With RPBE on rescaled r2SCAN geometries, we obtain for the N-O pair (interstitial N and interstitial O) in Cu (#225) (108-site supercell, 4.34 Å apart, sharing no host neighbours, N beside 6 Cu, O beside 6 Cu) (remark: not checked against measurements; may not be converged with the k-mesh) a binding energy (positive for attraction) of 0.010 eV.